Q: What does DFT (r2SCAN) give for rhombohedral Sr$_{3}$ScRhO$_{6}$ [R$\bar{3}$c, rhombohedral]?
A: The rms displacement at 298 K (Sr, c) is 0.074 Å, the rms displacement at 298 K (Sr, perpendicular to c) is 0.072 Å, the rms displacement at 298 K (Sc, c) is 0.061 Å, the rms displacement at 298 K (Sc, perpendicular to c) is 0.064 Å, the rms displacement at 298 K (Rh, c) is 0.051 Å and the rms displacement at 298 K (Rh, perpendicular to c) is 0.056 Å.

Task: estimate the r2SCAN+rVV10 result for triclinic Er$_{6}$CoBr$_{10}$ [P$\bar{1}$, triclinic].
Answer: rms displacement at 298 K (Er, a) 0.100 Å, rms displacement at 298 K (Er, b) 0.103 Å, rms displacement at 298 K (Er, c) 0.103 Å, rms displacement at 298 K (Co, a) 0.087 Å, rms displacement at 298 K (Co, b) 0.088 Å and rms displacement at 298 K (Co, c) 0.088 Å

Task: estimate the r2SCAN+rVV10 result for rhombohedral NH$_{4}$(HF)$_{3}$F [R3c, rhombohedral].
Answer: rms displacement at 298 K (N, c) 0.181 Å, rms displacement at 298 K (N, perpendicular to c) 0.172 Å, rms displacement at 298 K (H, c) 0.239 Å, rms displacement at 298 K (H, perpendicular to c) 0.217 Å, rms displacement at 298 K (F, c) 0.298 Å and rms displacement at 298 K (F, perpendicular to c) 0.188 Å

Q: What does r2SCAN+rVV10 give for sanguite (KCuCl$_{3}$)?
A: The rms displacement at 298 K (K, a) is 0.158 Å, the rms displacement at 298 K (K, b) is 0.152 Å, the rms displacement at 298 K (K, c) is 0.191 Å, the rms displacement at 298 K (Cu, a) is 0.166 Å, the rms displacement at 298 K (Cu, b) is 0.148 Å and the rms displacement at 298 K (Cu, c) is 0.121 Å.

Q: What does r2SCAN+U give for rhombohedral Ca$_{3}$NiTiO$_{6}$ [R$\bar{3}$c, rhombohedral]?
A: The rms displacement at 298 K (Ca, c) is 0.076 Å, the rms displacement at 298 K (Ca, perpendicular to c) is 0.078 Å, the rms displacement at 298 K (Ni, c) is 0.074 Å, the rms displacement at 298 K (Ni, perpendicular to c) is 0.091 Å, the rms displacement at 298 K (Ti, c) is 0.066 Å and the rms displacement at 298 K (Ti, perpendicular to c) is 0.067 Å.

Task: estimate the DFT (r2SCAN) result for monoclinic MnCr$_{2}$Se$_{3}$S [Cm, monoclinic].
Answer: rms displacement at 298 K (Mn, a) 0.090 Å, rms displacement at 298 K (Mn, b) 0.107 Å, rms displacement at 298 K (Mn, c) 0.110 Å, rms displacement at 298 K (Cr, a) 0.081 Å, rms displacement at 298 K (Cr, b) 0.075 Å and rms displacement at 298 K (Cr, c) 0.075 Å

Q: What does DFT (r2SCAN) give for monoclinic Ca$_{2}$FeN$_{2}$ [C2/m, monoclinic]?
A: The rms displacement at 298 K (N, a) is 0.084 Å, the rms displacement at 298 K (N, b) is 0.089 Å and the rms displacement at 298 K (N, c) is 0.084 Å.

Task: estimate the r2SCAN+rVV10 result for monoclinic Cs$_{2}$NaLi$_{2}$I$_{5}$ [C2/m, monoclinic].
Answer: rms displacement at 298 K (Li, a) 0.189 Å, rms displacement at 298 K (Li, b) 0.181 Å, rms displacement at 298 K (Li, c) 0.185 Å, rms displacement at 298 K (I, a) 0.177 Å, rms displacement at 298 K (I, b) 0.174 Å and rms displacement at 298 K (I, c) 0.172 Å

Q: What does DFT (r2SCAN) give for triclinic K$_{3}$BiO$_{4}$ [P$\bar{1}$, triclinic]?
A: The rms displacement at 298 K (K, a) is 0.129 Å, the rms displacement at 298 K (K, b) is 0.127 Å, the rms displacement at 298 K (K, c) is 0.145 Å, the rms displacement at 298 K (Bi, a) is 0.091 Å, the rms displacement at 298 K (Bi, b) is 0.090 Å and the rms displacement at 298 K (Bi, c) is 0.096 Å.

Task: estimate the r2SCAN+U result for monoclinic La$_{3}$Fe$_{2}$O$_{10}$ [C2/m, monoclinic].
Answer: rms displacement at 298 K (O, a) 0.091 Å, rms displacement at 298 K (O, b) 0.089 Å and rms displacement at 298 K (O, c) 0.093 Å

Task: estimate the r2SCAN+U+rVV10 result for monoclinic Co(NO$_{3}$)$_{2}$·2H$_{2}$O [P2$_{1}$/c, monoclinic].
Answer: rms displacement at 298 K (Co, a) 0.100 Å, rms displacement at 298 K (Co, b) 0.103 Å, rms displacement at 298 K (Co, c) 0.104 Å, rms displacement at 298 K (N, a) 0.113 Å, rms displacement at 298 K (N, b) 0.107 Å and rms displacement at 298 K (N, c) 0.109 Å

Q: What does DFT (r2SCAN) give for monoclinic RbLu(SO$_{4}$)$_{2}$ [P2/c, monoclinic]?
A: The rms displacement at 298 K (S, a) is 0.083 Å, the rms displacement at 298 K (S, b) is 0.079 Å, the rms displacement at 298 K (S, c) is 0.093 Å, the rms displacement at 298 K (O, a) is 0.110 Å, the rms displacement at 298 K (O, b) is 0.110 Å and the rms displacement at 298 K (O, c) is 0.119 Å.

Q: What does r2SCAN+rVV10 give for Sr3P2 [I-42d]?
A: The rms displacement at 298 K (Sr, c) is 0.108 Å, the rms displacement at 298 K (Sr, perpendicular to c) is 0.110 Å, the rms displacement at 298 K (P, c) is 0.104 Å and the rms displacement at 298 K (P, perpendicular to c) is 0.108 Å.

Task: estimate the DFT (r2SCAN) result for rhombohedral Mg$_{3}$InGaO$_{6}$ [R3m, rhombohedral].
Answer: rms displacement at 298 K (Mg, c) 0.078 Å, rms displacement at 298 K (Mg, perpendicular to c) 0.074 Å, rms displacement at 298 K (In, c) 0.080 Å, rms displacement at 298 K (In, perpendicular to c) 0.061 Å, rms displacement at 298 K (Ga, c) 0.062 Å and rms displacement at 298 K (Ga, perpendicular to c) 0.065 Å

Task: estimate the r2SCAN+rVV10 result for rhombohedral LaY$_{2}$ScSe$_{6}$ [R3, rhombohedral].
Answer: rms displacement at 298 K (Se, c) 0.120 Å and rms displacement at 298 K (Se, perpendicular to c) 0.113 Å

Task: estimate the r2SCAN+U result for GaAl2VO6 [R3].
Answer: rms displacement at 298 K (O, c) 0.067 Å and rms displacement at 298 K (O, perpendicular to c) 0.061 Å